{"compound": "ScCd3", "space_group": "P63/mmc", "method": "DFT (r2SCAN)", "formation energy per atom [eV/atom]": -0.2}
{"compound": "LaAu2Ge2", "space_group": "I4/mmm", "method": "DFT (r2SCAN)", "formation energy per atom [eV/atom]": -0.6}
{"compound": "GaTeCl", "space_group": "Pnnm", "method": "DFT (r2SCAN)", "formation energy per atom [eV/atom]": -0.9}
{"compound": "HfBa2O4", "space_group": "I4/mmm", "method": "DFT (r2SCAN)", "formation energy per atom [eV/atom]": -3.4}
{"compound": "hexagonal InErO3", "method": "DFT (r2SCAN)", "formation energy per atom [eV/atom]": -2.9}
{"compound": "SnBa2", "space_group": "Pnma", "method": "hybrid DFT (HSE06)", "formation energy per atom [eV/atom]": -0.7}
{"compound": "MgAgAs-type SnAuSc", "method": "r2SCAN+rVV10", "formation energy per atom [eV/atom]": -0.9}
{"compound": "Dy2Ge2O7", "space_group": "P21/c", "system": "no spin", "method": "DFT (r2SCAN)", "formation energy per atom [eV/atom]": -2.8}